Calculated properties

Crystal & Symmetry & Case & Theory & VBM depth below vacuum [eV] \\
\hline
Ba$_{2}$HfO$_{4}$ & #139 & (001) surface, 20.0 Å film & DFT-LDA & 3.44 \\
ordered Hf$_{0.5}$Ti$_{0.5}$S$_{0.5}$Se$_{1.5}$ & - & 2D slab & HSE12 & 6.06 \\
GaO (gallium monoxide) & #71 & (010) surface, 6.0 Å film & PBEsol+D3 & 5.33 \\
ordered Cd$_{0.8}$Zn$_{0.2}$S$_{0.2}$Se$_{0.8}$ & #160 & (11$\bar{2}$0) surface, 8.4 Å film & r2SCAN+D3(BJ) & 6.02 \\
Au$_{2}$I$_{4}$RbTl & #23 & (001) surface, 4.3 Å film & HSE & 6.54 \\
ullmannite-type IrSSb & - & (001) surface, 12.1 Å film & GGA-PBEsol & 4.94 \\
CaSn$_{2}$Te$_{3}$ & #164 & (11$\bar{2}$0) surface, 8.9 Å film & GGA-PBEsol & 4.46 \\
BiIMgSr & #166 & 2D slab, 2 layers & DFT-LDA & 5.14 \\
ordered InP$_{0.25}$As$_{0.75}$ & #8 & (010) surface, 6.4 Å film & DFT-LDA & 5.14 \\
I$_{6}$Li$_{2}$Te & #148 & 2D slab, 2 layers & PBEsol+D3(BJ) & 6.42 \\
AuLaO & #129 & (101) surface, 7.0 Å film & r²SCAN & 4.04 \\
AsBa$_{2}$OPZn$_{2}$ & #8 & (010) surface, 10.1 Å film & GGA-PBEsol & 3.80 \\